First-principles data

formula; system; functional; remark; result
initially clean asymmetric-dimer Si(100)-p(2×2) with HF added to a coverage of 5.1 × 10¹⁴ cm⁻²; recoil ejection of SiF2 from the surface, T = 0 K, supercell area 1.18 nm², outward normal recoil of the whole SiF₂ species, with its Si atom 1.37 Å deeper than the topmost atom and 2 Si–Si bonds to the surface; HSE06 on r2SCAN geometries; the same calculation in r2SCAN missed its lab check on differences between elements' cohesive energies; unrelaxed removal energy of neutral SiF₂ (all atoms fixed) 3.52 eV
pristine Cu(100); recoil ejection of Cu from the surface, kick along the outward normal to the Cu atom, which has 8 Cu-Cu bonds to the surface and is outermost, 1.01 nm² cell at 0 K; DFT-r2SCAN; this method missed its lab check on differences between elements' cohesive energies; unrelaxed binding energy of Cu (cost of removal as a neutral atom, all atoms fixed) 4.54 eV
adsorbate-free Si₀.₅Ge₀.₅(100) with p(2×2) dimer buckling; recoil ejection of Si from the surface, kick 50° from the outward normal at a random open azimuth to the Si atom, which has 3 Si-Ge bonds to the surface and lies 0.88 Å below the highest atom, 1.22 nm² cell at 0 K; PBEsol on r2SCAN geometries; not checked against measurements; unrelaxed binding energy of Si (cost of removal as a neutral atom, all atoms fixed) 6.21 eV
(100)-oriented TiN with 11.2 × 10¹⁴ chlorine atoms/cm² added to its bare surface; recoil ejection of Cl from the surface, outermost Cl atom with 1 Cl-Ti bond to the surface, recoil along the outward surface normal, 0.71 nm² cell, 0 K; r2SCAN+rVV10 on r2SCAN geometries; not checked against measurements; unrelaxed binding energy of Cl (cost of removal as a neutral atom, all atoms fixed) 3.61 eV
rearranged form of amorphous SiO2 with OH, then modified (added HF: 0.7 per nm²); recoil ejection of F from the surface, kick along the outward normal to the F atom, which has 1 F-Si bond to the surface and lies 1.47 Å below the highest atom, 1.45 nm² cell at 0 K; RPBE on r2SCAN geometries; "not checked against measurements; a learned potential made the glass"; unrelaxed binding energy of F (cost of removal as a neutral atom, all atoms fixed) 6.78 eV
NH₂- and NH-containing a-Si₃N₄ in a rearranged atomic configuration; recoil ejection of NH from the surface, 1.16 nm² cell, 0 K, initial velocity along the outward normal given to the whole NH unit, which is anchored by 2 N-Si bonds and whose N sits 2.12 Å below the top atom; PBEsol on r2SCAN geometries; "not checked against measurements; a learned potential made the glass"; unrelaxed removal energy of neutral NH (all atoms fixed) 7.64 eV
initially clean Mo(110) with 3.6 H atoms added per nm²; recoil ejection of Mo from the surface, kick along the outward normal to the Mo atom, which has 10 Mo-Mo and 1 Mo-H bonds to the surface and lies 1.07 Å below the highest atom, 0.84 nm² cell at 0 K; PBEsol on r2SCAN geometries; the same calculation in r2SCAN missed its lab check on differences between elements' cohesive energies; unrelaxed binding energy of Mo (cost of removal as a neutral atom, all atoms fixed) 9.14 eV
amorphous HfO2 with 6.7 OH per nm², then modified (OH replaced by F: 0.8 per nm²); recoil ejection of HfF from the surface, 1.19 nm² cell, 0 K, initial velocity along the outward normal given to the whole HfF unit, which is anchored by 6 Hf-O bonds and whose Hf sits 1.67 Å below the top atom; DFT-r2SCAN; "not checked against measurements; a learned potential made the glass"; unrelaxed removal energy of neutral HfF (all atoms fixed) 20.36 eV